Computed values

MgTiPdIn (space group F-43m)
functional: r²SCAN
DOS within ~0.2 eV of EF: 0.511 states/eV per atom
Fermi velocity averaged over the Fermi surface: 4.032 10⁵ m/s
orientationally averaged unscreened plasma frequency: 4.046 eV
ρ0λ averaged over transport directions: 14.18 10⁻¹⁶ Ω m²

B1 ZnO, -0.75% uniaxial strain along [001]
functional: PET-OMat-S+D3(BJ) (machine-learned potential)
energy difference ΔE with respect to the unstrained lattice: 0.241 meV per atom
longitudinal stress in uniaxial tension (+) or compression (−): -0.998 GPa

orthorhombic CsRbLi₂Zn₂O₄ (space group C222), +1% uniaxial strain along [001]
functional: r²SCAN
calculated minimum vertical band gap: 3.037 eV

rhombohedral TlAlPAs (space group R3m)
functional: SG4
incompressibility: 64 GPa

monoclinic TiNbSi₂ (titanium niobium silicide) (space group C2/m)
functional: WC
DOS within ~0.2 eV of EF: 0.565 states/eV per atom
Fermi velocity averaged over the Fermi surface: 4.680 10⁵ m/s

tetragonal intermetallic SrCa₂Al (space group P4mm)
functional: optPBE-vdW
atomic volume: 36.2 Å^3/atom

tetragonal DyIrSi₃ (dysprosium iridium silicide) (space group I4mm), +2% uniaxial strain along [100], other dimensions held
functional: r²SCAN
remark: doubtful: the cells may be in different spin or electronic states, so their differences needn't come from the stated change
net spin moment: 0.94 μ_B/atom

K3H2F (space group Immm), at 3 GPa
functional: HSE06
calculated minimum vertical band gap: 5.297 eV

Sm3CoSn (space group Pm-3m)
functional: PBEsol
remark: doubtful
DOS within ~0.2 eV of EF: 6.240 states/eV per atom
degree of spin polarisation around EF: 95.68 %
maximum atom-resolved spin moment: 5.462 Bohr magnetons

orthorhombic intermetallic Rh₅Pb₃ (space group Cmmm)
functional: PET-OMat-S (machine-learned potential)
ΔHf: 0.07 eV per atom

rhombohedral Sc₂SbTe (space group R-3m), on the lattice of Sc2SbSe
functional: PBEsol
room-temperature resistivity: 18.5 μΩ-cm

SrZnAsI (space group R-3m), on the lattice of CaZnAsI
functional: rVV10
lowest zone-centre optic mode frequency (negative when imaginary): 24.44 1/cm

tetragonal intermetallic V₄MoAl (space group P4/mmm)
functional: r²SCAN
room-temperature resistivity: 35.0 μΩ-cm

trigonal Sc₂InN₃ (scandium indium nitride) (space group P-3m1)
functional: evGW0@PBEsol
calculated minimum vertical band gap: 3.327 eV

orthorhombic KCrO₂ (potassium chromium oxide) (space group Cmcm)
functional: MACE-MPA-0 (machine-learned potential)
largest normal-mode wavenumber at the simulation cell's Brillouin-zone center: 563.2 1/cm

MnFe2Co (space group R-3m)
functional: MEAM (force field)
atomic volume: 11.8 Å^3/atom